Compound	Symmetry	Theory	Remark	me* [m_e]
Sn3Ge2SiN8	#160	PBEsol	-	0.21
ordered PbS0.6Te0.4	#12	AK13	doubtful	0.24
BeZnTe2	#122	LDA	-	0.34
CdAgRhH6	#216	optB88-vdW	-	0.64
KTlH2I4	#97	vdW-DF2	doubtful	0.41
Cs2CaTeS	#46	optB88-vdW	-	0.32
W2MoS5Te	P3m1	r2SCAN+D3(BJ)	-	0.41
InGa4As5	Imm2	HLE16	-	0.03
In2Ga4NP4As	#1	r2SCAN	-	0.09
caesium hexafluorogermanate	#225	LDA	-	0.59
Mg2HgZnSeTe3	#8	r2SCAN	-	0.10
CsMgAgTe2	I-4m2	PBEsol	-	0.17
Cs2AuCl	#123	LDA	-	0.32
Y3Sc2In2N7	#139	PBEsol	doubtful: the gap is so narrow that the bands may be inverted	0.18
BeZn3O4	#115	PBEsol	-	0.23
Ga3BP4	#25	HSE06	-	0.44
Ga3Al4Sb7	#119	r2SCAN	-	0.09
Nb4Ir4Ga2BiSb	I-4	r2SCAN+rVV10	doubtful	0.27
Sn3NO4F3	#146	HSE06	-	1.82
SnPbSi2O8	#65	LDA	-	0.24
Y2S2Te	#164	r2SCAN	-	0.61
Ga4BSb5	Imm2	HSE06	doubtful	0.07
SnHf2SiO8	#10	vdW-DF3-opt2	-	0.44
BaSrCaTeO6	#8	r2SCAN	-	0.50
Tl2LiAgThO4	#8	r2SCAN	-	0.51
gallium orthovanadate	#63	PBEsol	-	2.89
Cd2AlBiO6	#146	AM05	-	0.16
Al2InBNP3	#8	r2SCAN	doubtful: the gap is so narrow that the bands may be inverted	0.12
K2CdGeO4	#82	r2SCAN	-	0.41
CsAuZnTe2	#67	BEEF-vdW	doubtful	0.37
CsSbSTe	#160	r2SCAN+SOC	-	0.19
Mg2SCl2	#164	vdW-DF3-opt2	-	0.49